[PBEsol on r2SCAN+rVV10 geometries] a free-standing (-111) film of 6 cation layers cut from monoclinic (P21/c) Hf0.5Zr0.5O2, Hf and Zr in alternate planes, with 2 H2O taken up on each face, doped with 1 Si for Hf per 44 Å² cell, dopants in the outermost cation layer at the face with the higher vacuum level before doping (remark: not checked against measurements; includes a lasting rearrangement of the host): energy of solution of silicon from α-cristobalite, releasing monoclinic HfO2 = 0.642 eV per Si
[PBEsol on r2SCAN+rVV10 geometries] antipolar Pbca ZrO2 (001) slab in vacuum (6 cation layers), clean film indexed on a 10.1 × 5.3 × 5.1 Å cell, 1 Si_Zr per 53 Å² surface supercell, dopants just beneath the outermost cation layer (remark: not checked against measurements): energy of solution of silicon from α-cristobalite, releasing monoclinic ZrO2 = 0.645 eV per Si, E_vac offset change vs. undoped film (dopant-side face − far face) = 0.90 eV
[PBEsol on r2SCAN+rVV10 geometries] a free-standing (110) film of 6 cation layers cut from rutile (P42/mnm) TiO2, 2×1 cell, bare, doped with 1 Si for Ti per 38 Å² cell, dopants in the outermost cation layer (remark: not checked against measurements): solution energy (taking up α-cristobalite and giving off rutile TiO2) = 0.851 eV per Si, E_vac offset change vs. undoped film (dopant-side face − far face) = 0.10 eV